Computed values

Q: What does r2SCAN give for Sr2LiAuO4 (P4/mmm)?
A: The V/N is 14.0 A^3/atom.

Task: estimate the PET-OMat-S (machine-learned potential) result for RbTlZn₂As₂ (P-3m1, no. 164).
Answer: heat of formation -0.27 eV atom⁻¹

Task: estimate the PET-MAD-S 1.6 (machine-learned potential) result for Ta₆AgAu (Pm-3, no. 200).
Answer: polycrystalline longitudinal sound velocity 3.886 km s⁻¹, transverse acoustic velocity v_T in polycrystalline form 1.851 km s⁻¹ and θ_D^el 237.6 K

Task: estimate the r²SCAN+D4 result for Al₂SeSCl₂ (Pm, no. 6) (+2.4% uniaxial strain along [010], other dimensions held).
Answer: CBM effective mass 0.40 m₀